Within HISS, substitutional As on the O site in m-HfO<sub>2</sub> (at the O site with 3 Hf neighbors (average distance 2.08 Å), spin moment 0 μB in the +1 charge state and 1 μB in the 0 charge state) (remark: it has rearranged away from the named sites; one charge is never the lowest (negative U); this method missed its lab check) is found to have a (+1/0) level relative to the valence band maximum of 4.22 eV and a (+1/0) level's depth below the conduction band minimum of 2.36 eV.

Within DD-r²SCAN, substitutional C on the As site adjacent to the As vacancy in zinc-blende GaAs (lowest-energy configuration for each charge state) (remark: the pair may not be bound) is found to have a (0/-2) level relative to the valence band maximum of 1.09 eV, a pressure dependence of the (0/-2) level above E<sub>V</sub>, d(E<sub>T</sub> − E<sub>V</sub>)/dP of -42 meV/GPa and a d[E<sub>C</sub> − ε(0/-2)]/dP of 156 meV/GPa.

Within HSE06, Sb on W's site in free-standing monolayer 2H-WSe2 (remark: such values missed their lab check) is found to have a (+1/0) level relative to the valence band maximum of 0.11 eV, a (+1/0) level's depth below the conduction band minimum of 1.96 eV, a Fermi-level position of the +1/0 charge-state transition, with the vacuum level as zero of -5.36 eV, a (0/-1) level relative to the valence band maximum of 1.01 eV, a (0/-1) level's depth below the conduction band minimum of 1.06 eV and a Fermi-level position of the 0/-1 charge-state transition, with the vacuum level as zero of -4.46 eV.

Within HSE06, Sn adsorbed on free-standing single-layer 2H-MoSe<sub>2</sub> (remark: such values missed their lab check) is found to have a (+1/0) level relative to the valence band maximum of 0.93 eV, a (+1/0) level's depth below the conduction band minimum of 1.05 eV and a Fermi-level position of the +1/0 charge-state transition, with the vacuum level as zero of -4.79 eV.

Experiment gives GaN (wurtzite, P63mc) a defect level below the conduction band of 29 meV (for Si, donor, infrared spectroscopy). Within HSE06, substitutional Si on the N site in wurtzite GaN (space group P6<sub>3</sub>mc) (total magnetization (μB): 2 for q = +1, 1 for q = 0) (remark: one charge is never the lowest (negative U); the same atoms are lower as another defect) is found to have a (+1/0) level relative to the valence band maximum of 1.21 eV and a (+1/0) level's depth below the conduction band minimum of 2.01 eV.

Within HSE06, Se-site P in free-standing 1T-HfSe<sub>2</sub> single layer (remark: depends on the cell's size; one charge is never the lowest in HSE06 (negative U); such values missed their lab check) is found to have a (+1/0) level relative to the valence band maximum of 0.24 eV, a (+1/0) level's depth below the conduction band minimum of 1.12 eV and a Fermi-level position of the +1/0 charge-state transition, with the vacuum level as zero of -5.90 eV.

Within DD-r²SCAN, a vacancy of C next to a vacancy of C in 4H-SiC (space group P63mc) (on the quasi-cubic site of C and the quasi-cubic site of C, net spin 1 μB at charge -1 and 0 μB at charge -2) is found to have a (-1/-2) level relative to the valence band maximum of 3.01 eV and a (-1/-2) level's depth below the conduction band minimum of 0.49 eV.

Substitutional Cu on the Hf site in triclinic HfZrO<sub>4</sub> (space group P-1) (ordered alloy) was studied in DD-RSH-CAM (remark: less sure for a partly filled d or f shell; the carriers may be the host's own; a charge may not be stable; this method missed its lab check), where its (+3/+1) level relative to the valence band maximum equals 1.22 eV and its (+3/+1) level's depth below the conduction band minimum equals 5.30 eV.

Within DD-RSH-CAM, an interstitial Ta atom in CuAu-ordered GaAlAs<sub>2</sub> (ordered alloy) (remark: a lower state may be missing; spin-orbit coupling matters here, and is left out; less sure for a partly filled d or f shell; this method missed its lab check) is found to have a (+2/+1) level relative to the valence band maximum of 0.97 eV, a (+2/+1) level's depth below the conduction band minimum of 1.06 eV, a (+1/0) level relative to the valence band maximum of 1.39 eV, a (+1/0) level's depth below the conduction band minimum of 0.64 eV, a (0/-1) level relative to the valence band maximum of 1.89 eV and a (0/-1) level's depth below the conduction band minimum of 0.14 eV.

an extra Mo atom in amorphous SiBCN with 8% H (mean over cells' lowest sites) was studied in r²SCAN+rVV10 on r²SCAN geometries (remark: not checked against measurements; the glass is a bond-switching model; charge or spin leaves the guest in some cells; the guest binds to a flaw of the glass in some cells; a charge between them is left out, as it didn't stay on the guest; inside a band), where its (+4/+2) level relative to the valence band maximum equals -0.51 eV.

Within r2SCAN, an interstitial Cu in organosilicate glass (SiCOH) where methyl groups number one-third of the Si atoms (averaged over the lowest-energy site in each cell) (remark: not checked against measurements; the glass is a bond-switching model) is found to have a (+1/-1) level relative to the valence band maximum of 4.20 eV.

Cr on Si's site in β-Si3N4 (space group P63/m) was studied in DD-RSH-CAM (remark: less sure for a partly filled d or f shell; this method missed its lab check), where its (+1/0) level relative to the valence band maximum equals 0.57 eV, its (+1/0) level's depth below the conduction band minimum equals 6.32 eV, its (0/-1) level relative to the valence band maximum equals 2.58 eV, its (0/-1) level's depth below the conduction band minimum equals 4.30 eV, its (-1/-2) level relative to the valence band maximum equals 4.64 eV and its (-1/-2) level's depth below the conduction band minimum equals 2.24 eV.

Within r²SCAN+rVV10+SOC, S-site Te in free-standing 1T-SnS<sub>2</sub> single layer (remark: such values missed their lab check) is found to have a (+2/0) level relative to the valence band maximum of -0.03 eV, a (+2/0) level's depth below the conduction band minimum of 1.99 eV and a Fermi-level position of the +2/0 charge-state transition, with the vacuum level as zero of -7.14 eV.

Within HSE06, sulfur vacancy in free-standing single-layer 2H-WS<sub>2</sub> (remark: such values missed their lab check) is found to have a (0/-1) level relative to the valence band maximum of 2.01 eV, a (0/-1) level's depth below the conduction band minimum of 0.35 eV and a Fermi-level position of the 0/-1 charge-state transition, with the vacuum level as zero of -4.10 eV.

Within DD-RSH-CAM, substitutional Ge on the La site in cubic La<sub>2</sub>O<sub>3</sub> (space group Ia-3) (site 8a, first coordination shell 6 × O, average site–O distance 2.45 Å) (remark: r2SCAN misplaces the host's 4f levels; the host's gap may be too wide; this method missed its lab check) is found to have a (+1/-1) level relative to the valence band maximum of 4.12 eV and a (+1/-1) level's depth below the conduction band minimum of 2.09 eV.

Within HSE06, P on O's site in α-quartz SiO2 (space group P3221) (in its lowest form at each charge) (remark: the spin is unsure; not checked against measurements) is found to have a (+1/0) level relative to the valence band maximum of 2.23 eV, a pressure dependence of the (+1/0) level above E<sub>V</sub>, d(E<sub>T</sub> − E<sub>V</sub>)/dP of 16 meV/GPa and a d[E<sub>C</sub> − ε(+1/0)]/dP of 89 meV/GPa.

Within DD-RSH-CAM, interstitial Ta in alpha-Al2O3 (space group R-3c) (remark: a lower state may be missing; the guest may have taken a host atom's site; spin-orbit coupling matters here, and is left out; less sure for a partly filled d or f shell; the host's gap may be too wide; this method missed its lab check) is found to have a (+4/+3) level relative to the valence band maximum of 5.74 eV and a (+4/+3) level's depth below the conduction band minimum of 4.24 eV.

Within r²SCAN+rVV10, an adjacent top–bottom Se vacancy pair in free-standing monolayer 1T-ZrSe<sub>2</sub> (remark: a shallow level, mostly set by the cell's size; depends on the cell's size; the same atoms are lower as another defect; such values missed their lab check) is found to have a (+1/0) level relative to the valence band maximum of 0.69 eV, a (+1/0) level's depth below the conduction band minimum of 0.15 eV and a Fermi-level position of the +1/0 charge-state transition, with the vacuum level as zero of -5.30 eV.

Within PBEsol on r²SCAN geometries, an extra Cu atom in amorphous MgSiO3 (mean over cells' lowest sites) (remark: not checked against measurements; a learned potential made the glass; inside a band) is found to have a (+2/+1) level relative to the valence band maximum of -0.02 eV.

Experimentally, Si (Fd-3m) has a defect level above the valence band of 0.75 eV (for Mn, donor (0/+), interstitial). Within r2SCAN, an interstitial Mn atom in diamond cubic Si (space group Fd-3m) (lowest-energy configuration for each charge state) is found to have a (+1/0) level relative to the valence band maximum of 0.47 eV, a pressure dependence of the (+1/0) level above E<sub>V</sub>, d(E<sub>T</sub> − E<sub>V</sub>)/dP of -23 meV/GPa and a d[E<sub>C</sub> − ε(+1/0)]/dP of 5 meV/GPa.

substitutional N at the O site in a-InGaZnO with In:Ga:Zn = 2:1:1 (site-averaged) was studied in HSE06 (remark: a learned potential made the glass; not checked against measurements, and a related check on crystals missed), where its (+1/-1) level relative to the valence band maximum equals 1.58 eV.

Within DD-RSH-CAM, an interstitial Ti atom in c-BN (remark: a lower state may be missing; not converged with the cell's size; less sure for a partly filled d or f shell; this method missed its lab check) is found to have a (+1/0) level relative to the valence band maximum of 3.72 eV, a (+1/0) level's depth below the conduction band minimum of 2.82 eV, a (0/-1) level relative to the valence band maximum of 5.78 eV and a (0/-1) level's depth below the conduction band minimum of 0.77 eV.

Within r²SCAN with HSE06 band edges, substitutional Mo on the Cd site in hawleyite (CdS) (remark: less sure for a partly filled d or f shell) is found to have a (+2/+1) level relative to the valence band maximum of 1.45 eV and a (+2/+1) level's depth below the conduction band minimum of 0.66 eV.

Within r²SCAN with HSE06 band edges, a substitutional Br atom in cubic diamond (C) (remark: an unsure finite-size correction; the host's gap may be too narrow) is found to have a (+3/+2) level relative to the valence band maximum of 0.38 eV, a (+3/+2) level's depth below the conduction band minimum of 4.92 eV, a (+2/+1) level relative to the valence band maximum of 1.60 eV and a (+2/+1) level's depth below the conduction band minimum of 3.70 eV.